Calculated properties

Within r²SCAN+rVV10, a bilayer of SnSSe (Se-Sn-S from the bottom) on GaSe with its upper layer shifted 1/6 of the cell's long diagonal from AbbA AbC stacking (notation read upward, anions as capital letters, coherently strained to a shared lattice, AbbA-BcA at 1/3) (remark: not checked against measurements) is found to have a total energy with respect to AbbA BcA stacking of 42.93 meV per unit cell, an interlayer separation measured between the facing planes of atoms of 3.623 Å and an electrostatic potential jump from the vacuum below to the vacuum above of -343.9 mV.